DFT results

non-crystalline In-Ga oxide of metal composition In:Ga = 1:5, Ga atom (bonded to 5 O; 3.60 Å from the defect) at interstitial H (charge -1; as H on metal; nearest metals Ga at 1.6 Å, In at 2.0 Å, In at 3.3 Å, Ga at 3.4 Å and Ga at 3.5 Å) | r²SCAN (remark: not checked against measurements; a learned potential made the glass; usually not the lowest form at this charge; without the cell's charged background, about 0.2 eV higher per unit of positive charge; with the core hole its sign may differ) | initial-state contribution to the Ga 1s binding energy shift from the average over Ga atoms in the defect-free film: -0.04 eV | initial-state Ga 1s core-level binding energy shift relative to the same atom in the defect-free structure: -0.04 eV